Simulation summary

optB88-vdW//rev-vdW-DF2 gives Al(N(CH₃)₂)2Cl on Al-terminated Ni₂Al₃(101̄1) (remark: the same calculation in rev-vdW-DF2 missed its lab check on binding energies) an adsorption free energy in the harmonic approximation at 200 °C and 10 Pa of -1.88 eV, an adsorption free energy in the harmonic approximation at 300 °C and 10 Pa of -1.56 eV and an adsorption free energy in the harmonic approximation at 400 °C and 10 Pa of -1.24 eV.

optB88-vdW//rev-vdW-DF2 predicts that cyclo[CH2CH2CH2CH2CH2CH2CHCH] adsorbed on Rh(100) (remark: the same calculation in rev-vdW-DF2 missed its lab check on binding energies) has an adsorption free energy in the harmonic approximation at 200 °C and 10 Pa of -0.52 eV, an adsorption free energy in the harmonic approximation at 300 °C and 10 Pa of -0.24 eV and an adsorption free energy in the harmonic approximation at 400 °C and 10 Pa of 0.04 eV.